crystal	system	method	remark	electron energy at the ionization cross section maximum [eV]
gaseous InCl(NMe3)	name: chloro(trimethylamine)indium	binary-encounter-Bethe (BEB) theory on G0W0 levels//ωB97X-D3(BJ)	not checked against measurements	71
gaseous SiCl(OMe)	name: chloro(methoxo)silicon	binary-encounter-Bethe (BEB) theory on G0W0 levels//ωB97X-D3(BJ)	not checked against measurements	72
gaseous SiF3(OCH2CF3)	name: trifluoro(2,2,2-trifluoroethoxy)silane	binary-encounter-Bethe (BEB) theory on G0W0 levels//ωB97X-D3(BJ)	not checked against measurements	112
gaseous Si(iPr)3	name: triisopropylsilicon	binary-encounter-Bethe (BEB) theory on G0W0 levels//ωB97X-D3(BJ)	not checked against measurements	69
gaseous SnCl3(OiPr)	name: trichloro(isopropoxo)tin	binary-encounter-Bethe (BEB) theory on G0W0 levels//ωB97X-D3(BJ)	not checked against measurements	72
gaseous AlMe2(NH3)	name: amminedimethylaluminium	binary-encounter-Bethe (BEB) theory on G0W0 levels//ωB97X-D3(BJ)	not checked against measurements	62
gaseous EtCOMe	name: 2-butanone	binary-encounter-Bethe (BEB) theory on G0W0 levels//ωB97X-D3(BJ)	not checked against measurements	79
gaseous SnH3(iPr)	name: trihydrido(isopropyl)tin	binary-encounter-Bethe (BEB) theory on G0W0 levels//ωB97X-D3(BJ)	not checked against measurements	65
gaseous AlMe(CF3)	name: methyl(trifluoromethyl)aluminium	binary-encounter-Bethe (BEB) theory on G0W0 levels//ωB97X-D3(BJ)	not checked against measurements	87
gaseous Se(OiPr)2	name: diisopropoxoselenium	binary-encounter-Bethe (BEB) theory on G0W0 levels//ωB97X-D3(BJ)	not checked against measurements	75
gaseous BMe3(NHMe2)	name: (dimethylamine)trimethylboron	binary-encounter-Bethe (BEB) theory on Hartree-Fock orbitals with an ωB97M-V threshold	not checked against measurements	74
gaseous SnCl3(OtBu)	name: (tert-butoxo)trichlorotin	binary-encounter-Bethe (BEB) theory on G0W0 levels//ωB97X-D3(BJ)	not checked against measurements	72
gaseous Cd(OH)2	name: dihydroxocadmium	binary-encounter-Bethe (BEB) theory on G0W0 levels//ωB97X-D3(BJ)	not checked against measurements	94
gaseous BMe2(SiCl3)	name: dimethyl(trichlorosilyl)borane	binary-encounter-Bethe (BEB) theory on G0W0 levels//ωB97X-D3(BJ)	not checked against measurements	68
gaseous BHF	name: fluorohydridoboron	binary-encounter-Bethe (BEB) theory on G0W0 levels//ωB97X-D3(BJ)	not checked against measurements	88
gaseous SeH(CF3)	name: hydrido(trifluoromethyl)selenium	binary-encounter-Bethe (BEB) theory on G0W0 levels//ωB97X-D3(BJ)	not checked against measurements	92
gaseous Te(iPr)F	name: fluoro(isopropyl)tellurium	binary-encounter-Bethe (BEB) theory on G0W0 levels//ωB97X-D3(BJ)	not checked against measurements	72
gaseous GaHFCl	name: chlorofluorohydridogallium	binary-encounter-Bethe (BEB) theory on G0W0 levels//ωB97X-D3(BJ)	not checked against measurements	88
gaseous Bi(NH2)	name: amidobismuth	binary-encounter-Bethe (BEB) theory on G0W0 levels//ωB97X-D3(BJ)	not checked against measurements	56
gaseous InCl(NMe2)2	name: chlorobis(dimethylamido)indium	binary-encounter-Bethe (BEB) theory on G0W0 levels//ωB97X-D3(BJ)	not checked against measurements	74
gaseous PH2(NiPr2)	name: (diisopropylamino)phosphine	binary-encounter-Bethe (BEB) theory on Hartree-Fock orbitals with an ωB97M-V threshold	not checked against measurements	73
gaseous InEt3	name: triethylindium	binary-encounter-Bethe (BEB) theory on G0W0 levels//ωB97X-D3(BJ)	not checked against measurements	71
gaseous InMe(NMe2)	name: (dimethylamido)(methyl)indium	binary-encounter-Bethe (BEB) theory on G0W0 levels//ωB97X-D3(BJ)	not checked against measurements	72
gaseous GaF3(SMe2)	name: (dimethyl sulfide)trifluorogallium	binary-encounter-Bethe (BEB) theory on G0W0 levels//ωB97X-D3(BJ)	not checked against measurements	92